## K3NaP2O6F2 (P-3m1)
r²SCAN results
per-atom electron population of the occupied K(3p) states: 6.0
mean energy of the filled potassium 3p states measured from the valence band edge: -11.46 eV
per-atom electron population of the occupied P(3p) states: 1.1
mean energy of the filled phosphorus 3p states measured from the valence band edge: -4.64 eV
per-atom electron population of the occupied O(2p) states: 5.1
mean energy of the filled oxygen 2p states measured from the valence band edge: -2.24 eV

## La6Ru2IrAu (R3)
r²SCAN results
per-atom electron population of the occupied La(5d) states: 2.1
occupied La 5d band centre relative to EF: -1.94 eV
per-atom electron population of the occupied La(4f) states: 0.2
occupied La 4f band centre relative to EF: -1.76 eV
per-atom electron population of the occupied Ru(4d) states: 7.5
occupied Ru 4d band centre relative to EF: -1.81 eV